First-principles data

When cubic perovskite TlMgF3 is calculated with DD-RSH-CAM, the calculated band gap by DD-RSH-CAM is 6.59 eV.
When GaOF (space group Pmmn, no. 59) is calculated with DD-RSH-CAM, the calculated band gap by DD-RSH-CAM is 7.23 eV.
When Rb3K9SiTe3F10 (space group R32, no. 155) is calculated with DD-RSH-CAM, the calculated band gap by DD-RSH-CAM is 4.80 eV.
When ZnTcO3F3 (space group Pmn21) is calculated with DD-RSH-CAM, the calculated band gap by DD-RSH-CAM is 5.89 eV.